DFT results

crystal, symmetry, theory, static dielectric constant
Ba6La2Al4O15, Cc, r2SCAN, 22.8
O6Si2Zr, C2/c, r2SCAN, 7.4